Simulation summary

Q: What does hybrid DFT (HSE06) give for N interstitial inside the layer of free-standing monolayer 2H-MoSe₂?
A: The thermodynamically stable charge state with the Fermi level at mid-gap is 0.00 e, the most positive thermodynamically stable charge is 1 e and the lower limit of the stable charge-state range is 0.00 e.

Task: estimate the hybrid DFT (HSE06) result for phosphorus atom replacing tellurium in a free-standing 2H-MoTe₂ monolayer (remark: a charge is only barely stable).
Answer: thermodynamically stable charge state with the Fermi level at mid-gap -1 e, most positive thermodynamically stable charge 1 e and lower limit of the stable charge-state range -1 e

Task: estimate the rev-vdW-DF2 result for tungsten atom replacing sulfur in a free-standing 2H-WS₂ monolayer.
Answer: thermodynamically stable charge state with the Fermi level at mid-gap 0.00 e

Task: estimate the r2SCAN+rVV10 result for a free-standing 2H-WSe₂ monolayer containing W_Se next to V_Se in the opposite Se sublayer.
Answer: thermodynamically stable charge state with the Fermi level at mid-gap 0.00 e

Q: What does dielectric-dependent range-separated hybrid r2SCAN give for single N adatom on a freestanding 1T-HfS₂ monolayer (remark: a further charge may be stable)?
A: The thermodynamically stable charge state with the Fermi level at mid-gap is 0.00 e, the most positive thermodynamically stable charge is 1 e and the lower limit of the stable charge-state range is -1 e.

Task: estimate the dielectric-dependent range-separated hybrid r2SCAN result for Bi_P in single-layer phosphorene without substrate.
Answer: thermodynamically stable charge state with the Fermi level at mid-gap 0.00 e and single stable charge state 0.00 e

Task: estimate the hybrid DFT (HSE06) result for N on S's site in free-standing monolayer MoS2 (2H) under 2% biaxial tension.
Answer: thermodynamically stable charge state with the Fermi level at mid-gap 0.00 e, most positive thermodynamically stable charge 0.00 e and lower limit of the stable charge-state range -1 e

Task: estimate the rev-vdW-DF2 result for single Se adatom on a freestanding 1T-SnSe₂ monolayer.
Answer: thermodynamically stable charge state with the Fermi level at mid-gap 0.00 e

Q: What does rev-vdW-DF2 give for B-for-N substitution in a suspended h-BN monolayer?
A: The thermodynamically stable charge state with the Fermi level at mid-gap is 0.00 e.

Q: What does dielectric-dependent range-separated hybrid r2SCAN give for substrate-free 1L-InSe with one adsorbed Cu atom?
A: The thermodynamically stable charge state with the Fermi level at mid-gap is 1 e, the most positive thermodynamically stable charge is 1 e and the lower limit of the stable charge-state range is -1 e.

Task: estimate the hybrid DFT (HSE06) result for O_ad on the S-terminated surface of free-standing monolayer MoSSe (Janus 2H).
Answer: thermodynamically stable charge state with the Fermi level at mid-gap 0.00 e and single stable charge state 0.00 e

Task: estimate the hybrid DFT (HSE06) result for Zr vacancy (V_Zr) in an unsupported 1T-ZrS₂ monolayer.
Answer: thermodynamically stable charge state with the Fermi level at mid-gap 0.00 e, most positive thermodynamically stable charge 2 e and lower limit of the stable charge-state range -2 e

Task: estimate the dielectric-dependent range-separated hybrid r2SCAN result for substitutional Te on the Se site in freestanding 1T-HfSe₂ monolayer.
Answer: thermodynamically stable charge state with the Fermi level at mid-gap 0.00 e and single stable charge state 0.00 e

Q: What does rev-vdW-DF2 give for an adatom of Ga on free-standing monolayer GaS?
A: The thermodynamically stable charge state with the Fermi level at mid-gap is 1 e.

Task: estimate the r2SCAN+rVV10 result for single Bi adatom on a freestanding 1T-PtSe₂ monolayer.
Answer: thermodynamically stable charge state with the Fermi level at mid-gap 0.00 e

Q: What does hybrid DFT (HSE06) give for Ti_ad on free-standing ML β-Sb?
A: The thermodynamically stable charge state with the Fermi level at mid-gap is 0.00 e, the most positive thermodynamically stable charge is 1 e and the lower limit of the stable charge-state range is -1 e.

Task: estimate the dielectric-dependent range-separated hybrid r2SCAN result for Zn-for-Sn substitution in suspended single-layer SnSe with puckered (phosphorene-like) structure (remark: a charge is only barely stable).
Answer: thermodynamically stable charge state with the Fermi level at mid-gap 0.00 e, most positive thermodynamically stable charge 2 e and lower limit of the stable charge-state range -2 e